First-principles data

Within HSE06, lithium- and hafnium-codoped wurtzite AlN, with 12.5% and 25% of cation sites occupied, respectively (stress-free, one quasi-random Al30Hf12Li6N48 cell) (remark: the same calculation in r2SCAN+rVV10 missed its lab check) is found to have an optical permittivity perpendicular to c of 4.79 and an optical permittivity along c of 5.11.

Within r2SCAN, wurtzite GaN with La on 8.33% of the cation sites ((0001) film at -2% biaxial strain, one quasi-random Ga44La4N48 cell) (remark: the same calculation in r2SCAN+rVV10 missed its lab check) is found to have an optical permittivity perpendicular to c of 5.68 and an optical permittivity along c of 5.98.

La-doped wurtzite GaN with La on 25% of cation sites (stress-free, one quasi-random Ga36La12N48 cell) was studied in PBEsol (remark: the same calculation in r2SCAN+rVV10 missed its lab check), where its optical permittivity perpendicular to c equals 7.22 and its optical permittivity along c equals 7.26.

Within r2SCAN+rVV10, wurtzite GaN with Sr on 4.17% of the cation sites and Zr on 4.17% of the cation sites (stress-free, one quasi-random Ga44Sr2Zr2N48 cell) (remark: this method missed its lab check) is found to have an optical permittivity perpendicular to c of 5.62 and an optical permittivity along c of 5.80.

Within LDA, wurtzite AlN with La on 8.33% of the cation sites ((0001) film at -3% biaxial strain, one quasi-random Al44La4N48 cell) (remark: the same calculation in r2SCAN+rVV10 missed its lab check) is found to have an optical permittivity perpendicular to c of 5.00 and an optical permittivity along c of 5.25.

zinc- and hafnium-codoped wurtzite GaN, with 16.7% and 16.7% of cation sites occupied, respectively ((0001) film at 0% biaxial strain, one quasi-random Ga32Zn8Hf8N48 cell) was studied in PBEsol (remark: the same calculation in r2SCAN+rVV10 missed its lab check), where its optical permittivity perpendicular to c equals 6.49 and its optical permittivity along c equals 6.73.

zinc- and silicon-codoped wurtzite AlN, with 16.7% and 16.7% of cation sites occupied, respectively ((0001) film at -1% biaxial strain, one quasi-random Al32Zn8Si8N48 cell) was studied in r2SCAN (remark: the same calculation in r2SCAN+rVV10 missed its lab check), where its optical permittivity perpendicular to c equals 4.43 and its optical permittivity along c equals 4.65.

wurtzite AlN with Gd on 33.3% of the cation sites ((0001) film at +2% biaxial strain, one quasi-random Al32Gd16N48 cell) was studied in PBEsol (remark: the same calculation in r2SCAN+rVV10 missed its lab check), where its optical permittivity perpendicular to c equals 5.96 and its optical permittivity along c equals 6.05.

wurtzite AlN:Zr with 6.25% cation-site substitution and 2.08% of cation sites vacant for charge compensation ((0001) film at -3% biaxial strain, one quasi-random Al44Zr3N48 cell) was studied in r2SCAN+rVV10 (remark: this method missed its lab check), where its optical permittivity perpendicular to c equals 4.41 and its optical permittivity along c equals 4.68.

Within HSE06, strontium- and titanium-codoped wurtzite GaN, with 8.33% and 8.33% of cation sites occupied, respectively (stress-free, one quasi-random Ga40Sr4Ti4N48 cell) (remark: the same calculation in r2SCAN+rVV10 missed its lab check) is found to have an optical permittivity perpendicular to c of 5.46 and an optical permittivity along c of 5.66.

Within LDA, wurtzite Zn0.67Mg0.33O in which Na replaces 4.17% of the cations and 2.08% of the O sites are left vacant for charge compensation (stress-free, one quasi-random Zn30Mg16Na2O47 cell) (remark: the same calculation in r2SCAN+rVV10 missed its lab check) is found to have an optical permittivity perpendicular to c of 3.95 and an optical permittivity along c of 4.04.

wurtzite ZnO with Cd on 25% of the cation sites ((0001) film at -2% biaxial strain, one quasi-random Zn36Cd12O48 cell) was studied in LDA (remark: the same calculation in r2SCAN+rVV10 missed its lab check; the gap is narrow, which makes responses unsure), where its optical permittivity perpendicular to c equals 6.67 and its optical permittivity along c equals 6.51.

Within PBEsol, hexagonal wurtzite AlN with 2.08% anion-site P doping (stress-free, Al48PN47 cell) (remark: the same calculation in r2SCAN+rVV10 missed its lab check) is found to have an optical permittivity perpendicular to c of 4.66 and an optical permittivity along c of 4.91.

wurtzite AlN with Sc on 33.3% of the cation sites, with the dopants confined to every second basal plane (stress-free, Al32Sc16N48 cell) was studied in HSE06 (remark: the same calculation in r2SCAN+rVV10 missed its lab check), where its optical permittivity perpendicular to c equals 4.79 and its optical permittivity along c equals 4.86.

Within r2SCAN+rVV10, wurtzite AlN with B on 8.33% of the cation sites and La on 8.33% of the cation sites (stress-free, one quasi-random Al40B4La4N48 cell) (remark: this method missed its lab check) is found to have an optical permittivity perpendicular to c of 4.81 and an optical permittivity along c of 4.87.

Within LDA, wurtzite GaN with Zn on 8.33% of the cation sites and Ti on 8.33% of the cation sites ((0001) film at 0% biaxial strain, one quasi-random Ga40Zn4Ti4N48 cell) (remark: the same calculation in r2SCAN+rVV10 missed its lab check) is found to have an optical permittivity perpendicular to c of 6.13 and an optical permittivity along c of 6.51.

wurtzite GaN with Mg on 12.5% of the cation sites and Si on 12.5% of the cation sites (stress-free, one quasi-random Ga36Mg6Si6N48 cell) was studied in r2SCAN (remark: the same calculation in r2SCAN+rVV10 missed its lab check), where its optical permittivity perpendicular to c equals 5.11 and its optical permittivity along c equals 5.28.

Within r2SCAN+rVV10, Ga-doped wurtzite Al0.67Sc0.33N with Ga on 16.7% of cation sites ((0001) film at +1% biaxial strain, one quasi-random Al24Sc16Ga8N48 cell) (remark: this method missed its lab check) is found to have an optical permittivity perpendicular to c of 5.18 and an optical permittivity along c of 5.43.

Within r2SCAN, wurtzite AlN:Ge with 18.8% cation-site substitution and 6.25% of cation sites vacant for charge compensation (stress-free, one quasi-random Al36Ge9N48 cell) (remark: the same calculation in r2SCAN+rVV10 missed its lab check) is found to have an optical permittivity perpendicular to c of 4.39 and an optical permittivity along c of 4.55.

Within r2SCAN, Gd-doped wurtzite Al0.83Sc0.17N with Gd on 16.7% of cation sites (stress-free, one quasi-random Al32Sc8Gd8N48 cell) (remark: the same calculation in r2SCAN+rVV10 missed its lab check) is found to have an optical permittivity perpendicular to c of 5.20 and an optical permittivity along c of 5.32.

Within HSE06, Er-doped wurtzite AlN with Er on 41.7% of cation sites (stress-free, one quasi-random Al28Er20N48 cell) (remark: the same calculation in r2SCAN+rVV10 missed its lab check) is found to have an optical permittivity perpendicular to c of 5.03 and an optical permittivity along c of 5.17.

Nd-doped wurtzite GaN with Nd on 4.17% of cation sites (stress-free, one quasi-random Ga46Nd2N48 cell) was studied in PBEsol (remark: the same calculation in r2SCAN+rVV10 missed its lab check), where its optical permittivity perpendicular to c equals 6.07 and its optical permittivity along c equals 6.23.

Within PBEsol, wurtzite GaN with Sc on 37.5% of the cation sites (stress-free, one quasi-random Ga30Sc18N48 cell) (remark: the same calculation in r2SCAN+rVV10 missed its lab check) is found to have an optical permittivity perpendicular to c of 6.28 and an optical permittivity along c of 6.52.

Within r2SCAN, wurtzite AlN with 4.17% Hf on the cation sublattice and 4.17% C on the anion sublattice (stress-free, one quasi-random Al46Hf2C2N46 cell) (remark: the same calculation in r2SCAN+rVV10 missed its lab check) is found to have an optical permittivity perpendicular to c of 4.41 and an optical permittivity along c of 4.67.